Simulation summary

Compound; Space group; Case; Method; Result
tetragonal La2AlO2; I4/mmm, no. 139; -; r²SCAN; electronic density of states near the Fermi level (within about 0.2 eV) 1.016 states/eV per atom
Ni5Si; Cmmm; +1.6% biaxial strain in the (001) plane; r²SCAN; "electronic density of states near the Fermi level (within about 0.2 eV) 0.816 states/eV per atom; near-EF spin polarization -51.72 %; largest local spin magnetic moment μ_spin 0.429 μ_B"